DFT results

r2SCAN+D3(BJ) predicts that RbSe in Immm, No. 71 (remark: doubtful: it includes the strain energy of another functional's geometry) has a formation energy of -1.09 eV per atom.